| Formula | Symmetry | Case | Method | Result |
|---|---|---|---|---|
| CoN | P-6m2 | - | WC | electronic DOS in a window of about ±0.2 eV centered on the Fermi energy 1.079 states/eV per atom; mean Fermi velocity ⟨vF⟩ 2.358 10⁵ m/s |
| tetragonal ScSnN2 | P4/mmm | - | TM | electronic DOS in a window of about ±0.2 eV centered on the Fermi energy 0.304 states/eV per atom; mean Fermi velocity ⟨vF⟩ 7.328 10⁵ m/s |
| monoclinic TiMo4 | C2/m | - | PBEsol | electronic DOS in a window of about ±0.2 eV centered on the Fermi energy 0.604 states/eV per atom |
| Sc5P4Sb | R-3m | on the lattice of Y5P4Sb | PBEsol | electronic DOS in a window of about ±0.2 eV centered on the Fermi energy 0.250 states/eV per atom |
| tetragonal FeNi6Cu | P4/mmm | - | LDA | electronic DOS in a window of about ±0.2 eV centered on the Fermi energy 0.944 states/eV per atom; degree of spin polarisation around EF -62.72 %; GH 107.3 GPa; polycrystalline Young's modulus (Hill) 280.7 GPa; elastic stiffness coefficient c11 328.2 GPa; elastic stiffness coefficient c12 200.0 GPa |
| trigonal YGaI | P-3m1 | - | r2SCAN | electronic DOS in a window of about ±0.2 eV centered on the Fermi energy 0.201 states/eV per atom |
| tetragonal MoPd7 | I4/mmm | - | PBEsol | electronic DOS in a window of about ±0.2 eV centered on the Fermi energy 0.928 states/eV per atom; GH 85.00 GPa; polycrystalline Young's modulus (Hill) 225.7 GPa; elastic stiffness coefficient c11 297.1 GPa; elastic stiffness coefficient c12 177.8 GPa; elastic stiffness coefficient c13 180.6 GPa |
| rhombohedral V3Mo3Sb2 | R32 | - | PBEsol | electronic DOS in a window of about ±0.2 eV centered on the Fermi energy 0.634 states/eV per atom |
| Ti2MnIr2PdSn2 | P-4m2 | - | mBEEF | electronic DOS in a window of about ±0.2 eV centered on the Fermi energy 0.604 states/eV per atom |
| orthorhombic TaRh5 | Cmmm | +1% biaxial strain in the (010) plane, other dimensions held | HSE06 | electronic DOS in a window of about ±0.2 eV centered on the Fermi energy 0.499 states/eV per atom; E_strained − E_unstrained 5.519 meV/atom; average in-plane stress (σxx + σyy)/2 (tensile > 0) 6.099 GPa |
| orthorhombic PdO2F | C2221 | +3% biaxial strain in the (010) plane | HSE06 | electronic DOS in a window of about ±0.2 eV centered on the Fermi energy 0.369 states/eV per atom |
| tetragonal Pt6CdAl | P4/mmm | - | r²SCAN-L | electronic DOS in a window of about ±0.2 eV centered on the Fermi energy 0.855 states/eV per atom |
| hexagonal BaAg2Ga3 | P6/mmm | - | r2SCAN | electronic DOS in a window of about ±0.2 eV centered on the Fermi energy 0.322 states/eV per atom |
| Co3Pd | Pmmn | - | r2SCAN | electronic DOS in a window of about ±0.2 eV centered on the Fermi energy 0.543 states/eV per atom; degree of spin polarisation around EF -59.85 %; GH 79.33 GPa; polycrystalline Young's modulus (Hill) 210.9 GPa; maximum local spin moment 2.028 μ_B; Poisson's ratio (Hill) 0.329 |
| Re3Ir | Pm-3m | - | HSE12 | electronic DOS in a window of about ±0.2 eV centered on the Fermi energy 0.459 states/eV per atom; mean Fermi velocity ⟨vF⟩ 8.581 10⁵ m/s |
| hexagonal Cd2WVN4 | P-6m2 | - | LDA | electronic DOS in a window of about ±0.2 eV centered on the Fermi energy 0.382 states/eV per atom; degree of spin polarisation around EF -27.60 %; maximum local spin moment 0.231 μ_B |